First-principles data

Calculations on wurtzite Ga0.75Sc0.25N with In on 2.08% of the cation sites (stress-free, one quasi-random Ga35Sc12InN48 cell) with r2SCAN meta-GGA (remark: the same calculation in r2SCAN+rVV10 missed its lab check) yield an electronic dielectric constant in the basal plane of 5.69 and an out-of-plane optical dielectric constant (parallel to c) of 5.85.
With HSE06 hybrid DFT, we obtain for w-AlN:Cr with Cr at 16.7% of cation sites (zero stress, one Al$_{40}$Cr$_8$N$_{48}$ special quasirandom structure (SQS)) (remark: the same calculation in r2SCAN+rVV10 missed its lab check) an electronic dielectric constant in the basal plane of 5.12 and an out-of-plane optical dielectric constant (parallel to c) of 5.12.
Calculations on wurtzite Al0.67Sc0.33N with Ge on 18.8% of the cation sites and compensating vacancies on 6.25% of the cation sites (stress-free, one quasi-random Al20Sc16Ge9N48 cell) with DFT-LDA (remark: the same calculation in r2SCAN+rVV10 missed its lab check) yield an electronic dielectric constant in the basal plane of 5.71 and an out-of-plane optical dielectric constant (parallel to c) of 5.93.
With r2SCAN+rVV10, we obtain for Ca-Zr co-doped wurtzite GaN with 8.33% Ca and 8.33% Zr on the cation sites ((0001) film, ε$_{xx}$ = ε$_{yy}$ = +2%, single SQS cell (Ga$_{40}$Ca$_4$Zr$_4$N$_{48}$)) (remark: this method missed its lab check) an electronic dielectric constant in the basal plane of 5.88 and an out-of-plane optical dielectric constant (parallel to c) of 5.94.
Calculations on wurtzite-type AlN with scandium on 50% of the cation sites, segregated to every second (0001) plane (Al$_{24}$Sc$_{24}$N$_{48}$ supercell, cell shape and volume relaxed to zero stress) with DFT-LDA (remark: the same calculation in r2SCAN+rVV10 missed its lab check) yield an electronic dielectric constant in the basal plane of 5.94 and an out-of-plane optical dielectric constant (parallel to c) of 5.92.
Calculations on wurtzite AlN with Be on 12.5% of the cation sites and Ge on 12.5% of the cation sites (stress-free, one quasi-random Al36Be6Ge6N48 cell) with r2SCAN meta-GGA (remark: the same calculation in r2SCAN+rVV10 missed its lab check) yield an electronic dielectric constant in the basal plane of 4.40 and an out-of-plane optical dielectric constant (parallel to c) of 4.62.
With DFT-LDA, we obtain for Mg-Hf co-doped wurtzite AlN with 16.7% Mg and 16.7% Hf on the cation sites ((0001) film, ε$_{xx}$ = ε$_{yy}$ = +1%, single SQS cell (Al$_{32}$Mg$_8$Hf$_8$N$_{48}$)) (remark: the same calculation in r2SCAN+rVV10 missed its lab check) an electronic dielectric constant in the basal plane of 5.15 and an out-of-plane optical dielectric constant (parallel to c) of 5.47.
With HSE06 hybrid DFT, we obtain for wurtzite Al0.67Sc0.33N with As on 4.17% of the anion sites (stress-free, one quasi-random Al32Sc16N46As2 cell) (remark: the same calculation in r2SCAN+rVV10 missed its lab check) an electronic dielectric constant in the basal plane of 4.96 and an out-of-plane optical dielectric constant (parallel to c) of 5.31.
Calculations on w-AlN:Sc with Sc at 25% of cation sites (zero stress, one Al$_{36}$Sc$_{12}$N$_{48}$ special quasirandom structure (SQS)) with r2SCAN+rVV10 (remark: this method missed its lab check) yield an electronic dielectric constant in the basal plane of 4.79 and an out-of-plane optical dielectric constant (parallel to c) of 5.01.
Calculations on w-AlN:B with B at 16.7% of cation sites ((0001) film, ε$_{xx}$ = ε$_{yy}$ = -3%, single SQS cell (Al$_{40}$B$_8$N$_{48}$)) with r2SCAN meta-GGA (remark: the same calculation in r2SCAN+rVV10 missed its lab check) yield an electronic dielectric constant in the basal plane of 4.25 and an out-of-plane optical dielectric constant (parallel to c) of 4.60.
Calculations on Zn-Hf co-doped wurtzite Al$_{0.67}$Sc$_{0.33}$N with 2.08% Zn and 2.08% Hf on the cation sites (zero stress, one Al$_{30}$Sc$_{16}$HfZnN$_{48}$ special quasirandom structure (SQS)) with r2SCAN+rVV10 (remark: this method missed its lab check) yield an electronic dielectric constant in the basal plane of 5.06 and an out-of-plane optical dielectric constant (parallel to c) of 5.33.
With HSE06 hybrid DFT, we obtain for Zn-Ti co-doped wurtzite AlN with 16.7% Zn and 16.7% Ti on the cation sites (zero stress, one Al$_{32}$Zn$_8$Ti$_8$N$_{48}$ special quasirandom structure (SQS)) (remark: the same calculation in r2SCAN+rVV10 missed its lab check) an electronic dielectric constant in the basal plane of 4.97 and an out-of-plane optical dielectric constant (parallel to c) of 5.21.
With r2SCAN+rVV10, we obtain for wurtzite GaN with Mg on 8.33% of the cation sites and Zr on 8.33% of the cation sites ((0001) film at +2% biaxial strain, one quasi-random Ga40Mg4Zr4N48 cell) (remark: this method missed its lab check) an electronic dielectric constant in the basal plane of 5.74 and an out-of-plane optical dielectric constant (parallel to c) of 5.81.
Calculations on wurtzite AlN doped with Y (8.33% of all cation sites), with the dopants filling adjacent c-planes in sequence (Al$_{44}$Y$_4$N$_{48}$ supercell, cell shape and volume relaxed to zero stress) with DFT (PBEsol) (remark: the same calculation in r2SCAN+rVV10 missed its lab check) yield an electronic dielectric constant in the basal plane of 4.93 and an out-of-plane optical dielectric constant (parallel to c) of 5.02.
With r2SCAN meta-GGA, we obtain for Zn-Si co-doped wurtzite AlN with 8.33% Zn and 8.33% Si on the cation sites ((0001) film, ε$_{xx}$ = ε$_{yy}$ = +2%, single SQS cell (Al$_{40}$Zn$_4$Si$_4$N$_{48}$)) (remark: the same calculation in r2SCAN+rVV10 missed its lab check) an electronic dielectric constant in the basal plane of 4.38 and an out-of-plane optical dielectric constant (parallel to c) of 4.54.
Calculations on w-GaN:B with B at 8.33% of cation sites ((0001) film, ε$_{xx}$ = ε$_{yy}$ = +3%, single SQS cell (Ga$_{44}$B$_4$N$_{48}$)) with r2SCAN meta-GGA (remark: the same calculation in r2SCAN+rVV10 missed its lab check) yield an electronic dielectric constant in the basal plane of 5.65 and an out-of-plane optical dielectric constant (parallel to c) of 5.57.
With HSE06 hybrid DFT, we obtain for Be-Si co-doped wurtzite GaN with 8.33% Be and 8.33% Si on the cation sites (zero stress, one Ga$_{40}$Be$_4$Si$_4$N$_{48}$ special quasirandom structure (SQS)) (remark: the same calculation in r2SCAN+rVV10 missed its lab check) an electronic dielectric constant in the basal plane of 4.97 and an out-of-plane optical dielectric constant (parallel to c) of 5.13.
With r2SCAN+rVV10, we obtain for wurtzite Al0.75Sc0.25N with Y on 8.33% of the cation sites ((0001) film at +2% biaxial strain, one quasi-random Al32Sc12Y4N48 cell) (remark: this method missed its lab check) an electronic dielectric constant in the basal plane of 5.07 and an out-of-plane optical dielectric constant (parallel to c) of 5.29.
Calculations on Mg-Si co-doped wurtzite AlN with 8.33% Mg and 8.33% Si on the cation sites (zero stress, one Al$_{40}$Mg$_4$Si$_4$N$_{48}$ special quasirandom structure (SQS)) with r2SCAN+rVV10 (remark: this method missed its lab check) yield an electronic dielectric constant in the basal plane of 4.22 and an out-of-plane optical dielectric constant (parallel to c) of 4.42.
Calculations on wurtzite AlN with Zn on 8.33% of the cation sites and Ti on 8.33% of the cation sites ((0001) film at -3% biaxial strain, one quasi-random Al40Zn4Ti4N48 cell) with DFT (PBEsol) (remark: the same calculation in r2SCAN+rVV10 missed its lab check) yield an electronic dielectric constant in the basal plane of 5.08 and an out-of-plane optical dielectric constant (parallel to c) of 5.60.
Calculations on wurtzite GaN with Lu on 33.3% of the cation sites ((0001) film at -1% biaxial strain, one quasi-random Ga32Lu16N48 cell) with r2SCAN meta-GGA (remark: the same calculation in r2SCAN+rVV10 missed its lab check) yield an electronic dielectric constant in the basal plane of 5.76 and an out-of-plane optical dielectric constant (parallel to c) of 5.91.
With r2SCAN+rVV10, we obtain for wurtzite ZnO with Sr on 16.7% of the cation sites (stress-free, one quasi-random Zn40Sr8O48 cell) (remark: this method missed its lab check) an electronic dielectric constant in the basal plane of 4.16 and an out-of-plane optical dielectric constant (parallel to c) of 4.19.
With r2SCAN meta-GGA, we obtain for wurtzite Al$_{0.75}$Sc$_{0.25}$N co-doped with Be on 8.33% of cation sites and O on 8.33% of anion sites (zero stress, one Al$_{32}$Sc$_{12}$Be$_4$N$_{44}$O$_4$ special quasirandom structure (SQS)) (remark: the same calculation in r2SCAN+rVV10 missed its lab check) an electronic dielectric constant in the basal plane of 4.62 and an out-of-plane optical dielectric constant (parallel to c) of 4.86.
Calculations on wurtzite ZnO with S on 4.17% of the anion sites (stress-free, Zn48O46S2 cell) with DFT (PBEsol) (remark: the same calculation in r2SCAN+rVV10 missed its lab check) yield an electronic dielectric constant in the basal plane of 5.31 and an out-of-plane optical dielectric constant (parallel to c) of 5.41.